Calculated properties

Calculations on Hf2CuGe [P2_1/m] with DFT (r2SCAN) yield a colour CIELAB (L*) of 72, a colour CIELAB (a*) of -1, a colour CIELAB (b*) of 10 and a colour CIELAB (C*) of 11.
Calculations on AgAuAl [I4mm] with DFT (r2SCAN) yield a volume of 16 Å³/atom.
With DFT (r2SCAN), we obtain for Ag2Nb3TeSe6 [Amm2] a colour CIELAB (L*) of 68, a colour CIELAB (a*) of 0.00, a colour CIELAB (b*) of -1 and a colour CIELAB (C*) of 1.
With DFT (r2SCAN), we obtain for Na2AmF6 [P-1] a formation energy of -3.3 eV/atom.
With DFT (r2SCAN), we obtain for Rh2ZnSi [P4/mmm] an electrons per atom (filled shells, Rh 4d) of 8.6, a band centre from the Fermi level (filled shells, Rh 4d) of -3.33 eV, an electrons per atom (filled shells, Zn 3d) of 10, a band centre from the Fermi level (filled shells, Zn 3d) of -7.54 eV, an electrons per atom (filled shells, Si 3p) of 2.7 and a band centre from the Fermi level (filled shells, Si 3p) of -5.50 eV.
Calculations on ThCr2Si2-type BaRu2As2 with DFT (r2SCAN) yield an absorption of a small sphere in water (400 to 700 nm) of 18 μm²/μm³ and an absorption of a small sphere in water (700 to 1350 nm) of 5.0 μm²/μm³.
With DFT (r2SCAN), we obtain for Fe2NiSi [I4/mmm] a site moments (Fe) of 2.53 μB, a site moments (Ni) of 0.39 μB and a site moments (Si) of -0.11 μB.
Calculations on ordered Zr2Te2.5Se0.5 [C2/m] with r2SCAN+rVV10 yield a colour CIELAB (L*) of 74, a colour CIELAB (a*) of 0.00, a colour CIELAB (b*) of 19 and a colour CIELAB (C*) of 19.
With r2SCAN+U, we obtain for potassium nickel phosphate [Pna2_1] a formation energy of -2.2 eV/atom.
Calculations on GaZr3N2 [P6_3/mmc] with DFT (r2SCAN) yield an interband ε2 (0.5 eV) of 49, an interband ε2 (0.75 eV) of 49, an interband ε2 (1 eV) of 36, an interband ε2 (1.25 eV) of 37, an interband ε2 (1.5 eV) of 34 and an interband ε2 (2 eV) of 26.
With r2SCAN+rVV10, we obtain for Y5Bi4Te [I4/m] a states at Fermi level with spin-orbit coupling of 0.24 per eV per atom.
With DFT (r2SCAN), we obtain for ScAg2Ga [P63/mmc] an interband ε2 (3 eV) of 12 and an interband ε2 (5 eV) of 6.5.
Calculations on ScMg2Ag [F-43m] with DFT (r2SCAN) yield an absorption of a small sphere in water (400 to 700 nm) of 21 μm²/μm³ and an absorption of a small sphere in water (700 to 1350 nm) of 6.6 μm²/μm³.
Calculations on Sc2CoRu5B2 [P4/mbm] with DFT (r2SCAN) yield an electrons per atom (filled shells, Sc 3d) of 1.8, a band centre from the Fermi level (filled shells, Sc 3d) of -2.29 eV, an electrons per atom (filled shells, Co 3d) of 7.5, a band centre from the Fermi level (filled shells, Co 3d) of -3.40 eV, an electrons per atom (filled shells, Ru 4d) of 7.3 and a band centre from the Fermi level (filled shells, Ru 4d) of -2.54 eV.
Calculations on CaCu2GaSi [Imm2] with DFT (r2SCAN) yield a field gradient Vzz (Ca) of 1.48 ×10²¹ V/m², a field gradient's asymmetry (Ca) of 0.33, a quadrupole coupling size (Ca) of 1.46 MHz, a highest NQR line (Ca) of 0.310 MHz, a field gradient Vzz (Ga) of -2.31 ×10²¹ V/m² and a field gradient's asymmetry (Ga) of 0.32.
Calculations on Ni2MnSnO6 [R3] with r2SCAN+U yield a hole mass (in the ab plane) of 6.0 m_e and a hole mass (along c) of 4.5 m_e.
With r2SCAN+rVV10, we obtain for C14H20Cl2N2Na2O7S2 [C2] an electron mass within layers of 6.0 m_e, an electron density of states mass of 8.0 m_e, an effective density of conduction states at 300 K of 5.7e+20 per cm³, a distance to the next conduction band of 0.06 eV, a hole density of states mass of 26 m_e and an effective density of valence states at 300 K of 3.3e+21 per cm³.
With r2SCAN shifted to the HSE06 gap, we obtain for LaAs3O9 [Cmcm] an onset of direct absorption at 1 per μm of 3.77 eV, a computed onset above band gap of 0.82 eV, an onset of direct absorption at 10 per μm of 4.78 eV, a direct absorption at 589 nm of 0.00 per μm and an efficiency of an ideal solar cell 0.5 μm thick by direct absorption of 0.7 %.
Calculations on LaScPt2Ga2 [P-3m1] with DFT (r2SCAN) yield a mean Bader basin volume (La) of 22.2 Å³, a mean Bader basin volume (Sc) of 10.5 Å³, a mean Bader basin volume (Pt) of 27.0 Å³ and a mean Bader basin volume (Ga) of 16.5 Å³.
With DFT (r2SCAN), we obtain for NiCu14Si [Amm2] a plasma frequency of 5.59 eV, a rms Fermi velocity of 6.42 ×10⁵ m/s, a resistivity times mean free path of 10.8 ×10⁻¹⁶ Ω m², a lowest plasma frequency of 5.52 eV, a highest plasma frequency of 5.64 eV and a resistivity times mean free path along best axis of 10.7 ×10⁻¹⁶ Ω m².
Calculations on ZrPd3Au3 [P6_3/m] with DFT (r2SCAN) yield a quadrupole coupling size (Pd) of 89.5 MHz and a highest NQR line (Pd) of 26.4 MHz.
Calculations on Ba2HfSe4 [I4/mmm] with r2SCAN+rVV10 shifted to the HSE06 gap yield a computed onset above band gap of 0.30 eV, an onset of direct absorption at 10 per μm of 2.47 eV, a direct absorption at 589 nm of 1.0 per μm and an efficiency of an ideal solar cell 0.5 μm thick by direct absorption of 21.7 %.
With DFT (r2SCAN), we obtain for Sc3AuIn2 [P4/mmm] (remark: metallic, and in good metals electrons carry most of the heat) a bulk over shear modulus of 2.09, a longitudinal sound speed of 4.28 km/s, a transverse sound speed of 2.31 km/s, a mean sound speed of 2.58 km/s, a Debye temperature of 277 K and a minimum lattice thermal conductivity of 0.64 W/(m K).
With DFT (r2SCAN), we obtain for Rh4Zn3Al [P4/mmm] a nearest neighbours (Rh–Al) of 2.56 Å and a nearest neighbours (Rh–Zn) of 2.57 Å.
Calculations on Rb2TlZrOF5 [I4mm] with DFT (r2SCAN) yield a field gradient Vzz (Zr) of -11.6 ×10²¹ V/m², a field gradient's asymmetry (Zr) of 0.00, a quadrupole coupling size (Zr) of 49.4 MHz, a highest NQR line (Zr) of 14.8 MHz, a field gradient Vzz (O) of -3.29 ×10²¹ V/m² and a field gradient's asymmetry (O) of 0.00.
Calculations on MgPtZn [P-62m] with DFT (r2SCAN) yield a unscreened plasma energy of free electrons of 6.25 eV, a least unscreened plasma energy over polarisations of 5.94 eV, a lowest plasmon of 7.64 eV, a plasmonic quality −ε1/ε2 at 633 nm of 1.2, a sunlight absorbed by an opaque piece of 26 % and a daylight through a 10 nm film of 30 %.
Calculations on GeTaF7 [P21/m] with r2SCAN+rVV10 yield an electron mass within layers of 5.7 m_e, an electron density of states mass of 7.8 m_e, an effective density of conduction states at 300 K of 5.5e+20 per cm³, a distance to the next conduction band of 0.00 eV, a hole mass of 6.1 m_e and a hole mass within layers of 5.7 m_e.
Calculations on MnNi5Sb [P4/mmm] with DFT (r2SCAN) yield a reflectance (450 nm) of 57 %, a reflectance (550 nm) of 66 %, a reflectance (633 nm) of 67 % and a reflectance (650 nm) of 67 %.
Calculations on Ca2PbCdCl8 [P2/m] with r2SCAN+rVV10 yield an electron density of states mass of 3.0 m_e, an effective density of conduction states at 300 K of 1.3e+20 per cm³, a distance to the next conduction band of 0.11 eV, a hole mass of 1.3 m_e, a hole density of states mass of 1.7 m_e and an effective density of valence states at 300 K of 5.4e+19 per cm³.
With r2SCAN with spin–orbit coupling, we obtain for SnNbF7 [P2_1/m] a r2SCAN gap with the coupling of 3.50 eV.
With r2SCAN+rVV10, we obtain for Ru4H3BC12O12 [Cm] a field gradient Vzz (B) of -0.70 ×10²¹ V/m², a field gradient's asymmetry (B) of 0.77, a quadrupole coupling size (B) of 0.682 MHz and a highest NQR line (B) of 0.373 MHz.
With r2SCAN+rVV10, we obtain for Pr2BC [C2/m] a mean Bader basin volume (Pr) of 29.7 Å³, a mean Bader basin volume (B) of 12.8 Å³ and a mean Bader basin volume (C) of 17.6 Å³.